* Mg₅O₆Zn [C2/m], (1 0 0)-oriented surface, 12.7 Å thick film: GGA-PBEsol surface formation energy 0.98 J m⁻²
* C₂NTaZr₂ [I4/mmm]: TPSS average DOS within approximately ±0.4 eV of the Fermi level 0.288 states/eV per atom
* alpha-cristobalite GeO2 [P41212], (001) surface, 9.1 Å film: HSE calculated direct band gap 3.752 eV [experimental value: bulk GeO2 (rutile, P42/mnm): band gap 4.68 eV]
* Sn4As3 [R-3m], (10-11) surface, 3.5 Å film: r²SCAN (remark: doubtful) average DOS within approximately ±0.2 eV of the Fermi level 0.306 states/eV per atom